{"compound": "CdSb2", "space_group": "P-3m1, No. 164", "system": "P-on-Sb substitution (P(Sb)), 1/18 substitution", "method": "HSE06", "remark": "doubtful: it includes the strain energy of another functional's geometry", "substitutional energy [eV]": 0.39}